| formula | case | functional | remark | nuclear quadrupole coupling constant C_Q of ⁷¹Ga [MHz] | quadrupolar asymmetry parameter η$_Q$ |
|---|---|---|---|---|---|
| amorphous InGaZnO4 (cooled at 270 K/ps) | Ga atom (bonded to 4 O; 3.24 Å from the defect) at interstitial H (charge -1; as H on metal; nearest metals Ga at 1.6 Å, Ga at 2.3 Å, In at 2.5 Å, Ga at 3.0 Å and Ga at 3.2 Å) | DFT-r2SCAN | such values missed their lab check; a learned potential made the glass; usually not the lowest form at this charge | -15.8 | 0.73 |